Task: estimate the SOGGA result for a (001) film of LiCaAs (about 8 Å thick, with Ba for the outermost Ca).
Answer: ionization energy 1.84 eV

Q: What does HSE06 hybrid DFT give for a sheet of PtSSe?
A: The ionization energy is 6.39 eV.

Task: estimate the TASK result for the Mg2SeTe(11-20) surface (R3m) (10.9 Å film).
Answer: ionization energy 6.10 eV

Q: What does r2SCAN+SOC give for a sheet of HfSe3?
A: The ionization energy is 5.47 eV.

Task: estimate the PBEsol+D3 result for a 2D form of Tl2O2ClBr (Pmm2) (3 layers) (remark: doubtful).
Answer: ionization energy 7.45 eV

Q: What does r2SCAN meta-GGA give for a (100)-oriented film of potassium manganese fluoride (about 9 Å thick, with H for the outermost F)?
A: The ionization energy is 4.28 eV.

As measured, HgS (phase not stated) has an ionisation energy of 5.9 eV (photoelectric threshold).
Q: What does r2SCAN-L give for the mercury sulfide(001) surface (P4_2/mnm) (12.5 Å film)?
A: The ionization energy is 5.74 eV.

Task: estimate the r2SCAN meta-GGA result for the (100) surface of KSrBr3 (Cmcm) (8.8 Å film).
Answer: ionization energy 6.46 eV